Formula & System & Method & Remark & Ti effective coordination number & Maximum displacement of titanium atoms from their ideal sites [Å] & Average length of the bonds to tin [Å] & min. Sn bond length [Å] & Sn effective coordination number & Maximum displacement of tin atoms from their ideal sites [Å] \\
\hline
coherent, periodic (001) multilayer of perovskite-phase BaTiO$_3$ and BaSnO$_3$ & alternating 2 and 2 cation layers, stress-free, Amm2 symmetry & r2SCAN+rVV10 & not checked against measurements & 4.7 & 0.21 & 2.055 & 2.045 & 6 & 0.07 \\